Computed values

* LaScAg2Cd2P4 (P3m1): r²SCAN mean electron mass 0.53 electron masses
* Ga2Au2Sn (P3m1): PET-MAD-S 1.6 (machine-learned potential) energy of formation 0.00 eV per atom
* CoPtAl2 (P21), -1.5% uniaxial strain along [100]: HSE (remark: doubtful) energy relative to the unstrained cell 2.415 meV/atom, uniaxial stress, positive in tension -3.800 GPa
* MnFe4Ni3 (Pmm2): GGA-PBEsol (remark: doubtful) energy of formation 0.02 eV per atom
* La2Hf2O5Se2 (I4/mmm): GGA-PBEsol median energy of the optical transitions 6.302 eV
* ordered Pd4Se0.5S0.5 (P-4), +1.6% uniaxial strain along [100], other dimensions held: BEEF-vdW density of states within about 0.2 eV of the Fermi level 0.521 states/eV per atom
* AgAlS2 (Amm2): PET-OMat-S (machine-learned potential) energy of formation -0.61 eV per atom
* CoNi5Ti (I4mm): OFR2 net moment 0.60 μB per atom
* In3Al2GaN5As (Cm), -1.5% uniaxial strain along [010]: r²SCAN lattice constant a 13.10 Å, lattice constant b 3.353 Å, lattice constant c 8.349 Å, density 5.799 g/cm³, mean distance to the nearest neighbour 2.034 Å, shortest distance from Ga to its first shell of neighbours 2.025 Å
* Sc2Ti2Ni7Pd5 (I-42m), +1.5% biaxial strain in the (001) plane: GGA-PBEsol density of states within about 0.4 eV of the Fermi level 0.772 states/eV per atom, energy relative to the unstrained cell 4.103 meV/atom, mean in-plane stress, positive in tension 3.412 GPa
* CaAg6Si2 (P4/mmm): DFT-LDA volume 17.2 Å³ per atom
* Sc10Sb3As5Te2 (Amm2): MACE-MPA-0 (machine-learned potential) lowest optical phonon at the zone centre (negative if imaginary) 49.24 cm⁻¹
* MnNi6Zn (P-6m2), -2.4% uniaxial strain along [1-100]: MACE-MPA-0 (machine-learned potential) energy relative to the unstrained cell 3.792 meV/atom, uniaxial stress, positive in tension -4.433 GPa
* BaPdO3 (P63/mmc): HSE calculated smallest direct gap 3.468 eV
* Mn3WO8 (P2): r2SCAN-L (remark: not the ground state; doubtful: the average over energy may be far from the value at the Fermi level itself, and can even change the other way) density of states within about 0.4 eV of the Fermi level 0.252 states/eV per atom
* ordered Hf0.5Zr0.5VO4 (P422): r²SCAN density 6.685 g/cm³, mean distance to the nearest neighbour 1.890 Å, lattice constant a 5.066 Å, lattice constant c 4.835 Å, mean distance from the V site to its 4 nearest neighbours 1.830 Å